Computed values

Compound  Symmetry  Case  Functional  Result
rhombohedral rhodium chromium sulfide (RhCr3S6)  R-3, no. 148  point defect Sn_{Cr} (site 2 of 2), sublattice concentration 1/9  r2SCAN  density of states within about 0.4 eV of the Fermi level 0.173 states/eV per atom; spin polarisation near the Fermi level -31.19 %; net spin moment of the cell 5.117 μB; largest spin moment on one atom 3.031 μB
orthorhombic Al4Ga3N3As4  Imm2, no. 44  -  HSE06  density of states within about 0.4 eV of the Fermi level 0.077 states/eV per atom
hexagonal nickel silicide (Ni5Si)  P-62m, no. 189  -  LDA  density of states within about 0.4 eV of the Fermi level 1.321 states/eV per atom
rhombohedral Hf2Ti3Rh intermetallic  R-3m, no. 166  point defect V_{Hf}⁰, periodic cell with 24 atoms  r2SCAN  density of states within about 0.4 eV of the Fermi level 1.244 states/eV per atom
trigonal MoW3Si2C6  P3m1, no. 156  point defect V_{W}⁰ (site 2 of 3), periodic cell with 48 atoms  HSE06  density of states within about 0.4 eV of the Fermi level 0.307 states/eV per atom
hexagonal TiB2  -  point defect Cd_{Ti}, sublattice concentration 1/8  HSE06  density of states within about 0.4 eV of the Fermi level 0.139 states/eV per atom
KLi6IrO6  R-3m  neutral Ir-on-Li antisite, 28-atom cell  r2SCAN+D3(BJ)-ATM  density of states within about 0.4 eV of the Fermi level 0.183 states/eV per atom; spin polarisation near the Fermi level -44.41 %; net spin moment of the cell 2 μB; largest spin moment on one atom 0.606 μB
HfCoGe  P-62c  Mn substituting for Co (next to 6 Ge and 3 Hf), 1 in 12  LDA  density of states within about 0.4 eV of the Fermi level 0.477 states/eV per atom; spin polarisation near the Fermi level -5.00 %; largest spin moment on one atom 0.971 μB